Computed values

Task: estimate the r2SCAN+rVV10 with HSE06 band edges result for a vacancy on the Se sublattice in yttrium sesquiselenide (Y2Se3) (Fddd, #70) (atomic position 16e: 0.37, 0.12, 0.12) (remark: further charges may be stable).
Answer: zero-phonon line (ZPL) for hole capture at q = +1 1.37 eV, E_rel (h⁺ capture at q = +1) 0.70 eV, mean phonon energy ħω for hole capture at q = +1 20 meV, lower bound on the electron–phonon coupling strength (Huang–Rhys S) for hole capture at defect charge +1 34.7, classical barrier for nonradiative hole capture in charge state +1 0.16 eV and free-to-bound emission peak (radiative hole capture, initial q = +1) 0.66 eV